At the r2SCAN level, Sr₂GePtO₆ (Fm3̄m) shows a density of 7.557 g/cm^3, a mean nearest-neighbor separation of 2.072 Å, a cell length a of 7.795 Å and an average distance from the Ge site to its 6 nearest neighbors of 1.884 Å. According to PBEsol, PtRu₇ (P4/mmm) has a density of 13.84 g/cm^3, a mean nearest-neighbor separation of 2.662 Å, a cell length a of 3.781 Å, a unit cell dimension c of 7.578 Å and a mean first-shell distance ⟨R⟩ for the Ru site of 2.781 Å. At the r2SCAN level, Sn₂CdAs₂ (R3̄m) shows a density of 6.721 g/cm^3, a mean nearest-neighbor separation of 2.791 Å, a cell length a of 4.063 Å, a unit cell dimension c of 25.90 Å and an average distance from the Cd site to its 6 nearest neighbors of 2.917 Å. According to r2SCAN, CrCa₂O₄ (I4/mmm) has a density of 3.974 g/cm^3, a mean nearest-neighbor separation of 2.002 Å, a cell length a of 3.694 Å, a unit cell dimension c of 12.01 Å and an average distance from the Cr site to its 6 nearest neighbors of 1.887 Å. At the PBEsol level, Al₂NiRhFe₂Ti₂ (P4̄m2) shows a density of 7.041 g/cm^3, a mean nearest-neighbor separation of 2.521 Å, a cell length a of 4.132 Å, a unit cell dimension c of 5.843 Å and an average distance from the Ni site to its 8 nearest neighbors of 2.513 Å. According to r2SCAN, Cd₂Cu₉Ge (P4/mmm) has a density of 9.159 g/cm^3, a mean nearest-neighbor separation of 2.603 Å, a cell length a of 3.810 Å, a unit cell dimension c of 10.86 Å and an average distance from the Cd site to its 12 nearest neighbors of 2.679 Å. At the r2SCAN level, TiPtCo₂Si₂ (P4̄m2) shows a density of 8.092 g/cm^3, a mean nearest-neighbor separation of 2.384 Å, a cell length a of 3.909 Å, a unit cell dimension c of 5.600 Å and an average distance from the Ti site to its 4 nearest neighbors of 2.472 Å. According to r2SCAN, Sn₂LaKO₆ (P4/mmm) has a density of 6.325 g/cm^3, a mean nearest-neighbor separation of 2.186 Å, a cell length a of 4.054 Å, a unit cell dimension c of 8.168 Å and an average distance from the Sn site to its 6 nearest neighbors of 2.046 Å. At the r2SCAN level, ordered BaTe₀.₇₅S₀.₂₅ (Pm3̄m) shows a density of 4.814 g/cm^3, a mean nearest-neighbor separation of 3.464 Å, a cell length a of 6.928 Å and an average distance from the Ba site to its 6 nearest neighbors of 3.464 Å. According to PBEsol, Pd5Co2SiGe3 (P3m1) has a density of 9.439 g/cm^3, a mean nearest-neighbor separation of 2.457 Å, a cell length a of 4.047 Å, a unit cell dimension c of 11.11 Å and a mean first-shell distance ⟨R⟩ for the Pd site of 2.729 Å. At the r2SCAN level, AgMg₂O₆I (R3) (R3 order with 88% unlike pairs) shows a density of 5.453 g/cm^3, a mean nearest-neighbor separation of 1.962 Å, a cell length a of 5.268 Å and a unit cell dimension c of 28.85 Å. According to r2SCAN, Co₈Ru₄W₂NbTi (I4mm) has a density of 11.61 g/cm^3, a mean nearest-neighbor separation of 2.535 Å, a cell length a of 5.208 Å, a unit cell dimension c of 14.60 Å and an average distance from the Ti site to its 12 nearest neighbors of 2.605 Å. At the r2SCAN level, Al₄Co₃Pt (P4/mmm) shows a density of 8.276 g/cm^3, a mean nearest-neighbor separation of 2.479 Å, a cell length a of 2.802 Å, a unit cell dimension c of 12.27 Å and an average distance from the Pt site to its 14 nearest neighbors of 2.797 Å. According to r2SCAN, CdHf₄C₂As (P6̄m2) has a density of 11.53 g/cm^3, a mean nearest-neighbor separation of 2.451 Å, a cell length a of 3.351 Å, a unit cell dimension c of 13.71 Å and an average distance from the Cd site to its 12 nearest neighbors of 3.251 Å. At the r²SCAN+D3(BJ) level, Zr2NbS3Te3 (P3m1) shows a density of 5.538 g/cm^3, a mean nearest-neighbor separation of 2.684 Å, a cell length a of 3.698 Å, a unit cell dimension c of 19.10 Å and an average distance from the Zr site to its 6 nearest neighbors of 2.717 Å. Measurements on MnScSi (Fe2P type, P-62m) find a density of 4.44 g/cm³ (X-ray density, X-ray diffraction). According to PBEsol, MnScSi (Pnma) has a density of 4.718 g/cm^3, a mean nearest-neighbor separation of 2.484 Å, a cell length a of 6.586 Å, a lattice constant b of 3.631 Å, a unit cell dimension c of 7.534 Å and an average distance from the Si site to its 9 nearest neighbors of 2.590 Å. At the PBEsol level, Al₃InN₂As₂ (Cmm2) shows a density of 4.618 g/cm^3, a mean nearest-neighbor separation of 2.096 Å, a cell length a of 6.534 Å, a lattice constant b of 7.658 Å, a unit cell dimension c of 5.369 Å and an average distance from the Al site to its 2 nearest neighbors of 1.912 Å. According to r2SCAN, Al₄Co₄MoNbTi₂ (Cm) has a density of 6.445 g/cm^3, a mean nearest-neighbor separation of 2.474 Å, a cell length a of 5.822 Å, a lattice constant b of 8.501 Å, a unit cell dimension c of 6.702 Å and an interaxial angle β in the conventional cell of 102.5 deg. At the r2SCAN level, Ca2NiLi3Ga4 (P-4m2) shows a density of 3.887 g/cm^3, a mean nearest-neighbor separation of 2.638 Å, a cell length a of 4.234 Å, a unit cell dimension c of 10.45 Å and a mean first-shell distance ⟨R⟩ for the Li site of 2.547 Å. At the r2SCAN level, Al₂Ag₂NiRhTi₂ (P4mm) shows a density of 7.251 g/cm^3 and a mean nearest-neighbor separation of 2.586 Å. At the r2SCAN level, Cd2SnSiAs4 (Ama2) shows a density of 5.306 g/cm^3, a mean nearest-neighbor separation of 2.448 Å, a cell length a of 8.515 Å, a lattice constant b of 8.503 Å and a unit cell dimension c of 11.61 Å. At the PBEsol level, AgV (P2₁/m) shows a density of 8.825 g/cm^3, a mean nearest-neighbor separation of 2.568 Å, a cell length a of 2.678 Å, a lattice constant b of 2.693 Å, a unit cell dimension c of 8.296 Å and an interaxial angle β in the conventional cell of 92.80 deg. In the lab, MnCs2Br4 (orthorhombic, Pnma) shows a density of 3.81 g/cm³ (flotation). According to HSE06, MnCs₂Br₄ (I4/mmm) (remark: not the ground state) has a density of 3.992 g/cm^3, a mean nearest-neighbor separation of 2.984 Å, a cell length a of 5.474 Å, a unit cell dimension c of 17.78 Å and a mean first-shell distance ⟨R⟩ for the Br site of 2.716 Å. At the HSE06 level, Hg2MgZnSe4 (Fmm2) shows a density of 6.204 g/cm^3 and a mean nearest-neighbor separation of 2.541 Å. At the r2SCAN level, Ta4Re (I4/m) shows a density of 17.47 g/cm^3, a mean nearest-neighbor separation of 2.763 Å, a cell length a of 7.359 Å, a unit cell dimension c of 3.195 Å and an average distance from the Re site to its 8 nearest neighbors of 2.763 Å. According to PBEsol, CsAuBr2 (P4/nmm) has a density of 6.036 g/cm^3, a mean nearest-neighbor separation of 2.886 Å, a cell length a of 5.141 Å, a unit cell dimension c of 10.19 Å and an average distance from the Au site to its 5 nearest neighbors of 2.770 Å. At the r2SCAN level, GaSc₃O (Pmmm) shows a density of 4.363 g/cm^3, a mean nearest-neighbor separation of 2.346 Å, a cell length a of 3.296 Å, a lattice constant b of 4.212 Å, a unit cell dimension c of 6.047 Å and a shortest Ga–X distance (X any atom) of 3.024 Å. At the PBEsol level, PtTiNi (Imma) (at 4.5 GPa) shows a density of 12.28 g/cm^3, a mean nearest-neighbor separation of 2.417 Å and an average distance from the Ti site to its 6 nearest neighbors of 2.509 Å. At the r2SCAN level, Bi₄Cu₂Mg₂Ba₃ (P3̄m1) shows a density of 6.665 g/cm^3, a mean nearest-neighbor separation of 3.045 Å, a cell length a of 4.786 Å, a unit cell dimension c of 17.88 Å and a mean first-shell distance ⟨R⟩ for the Bi site of 2.860 Å. According to PBEsol, Ni₃CoMgO₈ (R3̄m) has a density of 4.941 g/cm^3, a mean nearest-neighbor separation of 1.897 Å, a cell length a of 5.578 Å, a unit cell dimension c of 14.49 Å and an average distance from the Mg site to its 6 nearest neighbors of 2.137 Å. According to PBEsol, Co₄PdPt₃ (P4mm) has a density of 15.02 g/cm^3, a mean nearest-neighbor separation of 2.552 Å, a cell length a of 2.660 Å, a unit cell dimension c of 14.50 Å and an average distance from the Co site to its 12 nearest neighbors of 2.595 Å. At the r2SCAN level, Ga₃La₅ (P6₃/mcm) shows a density of 5.997 g/cm^3, a mean nearest-neighbor separation of 3.182 Å, a cell length a of 8.945 Å, a unit cell dimension c of 7.221 Å and a mean first-shell distance ⟨R⟩ for the La site of 3.280 Å.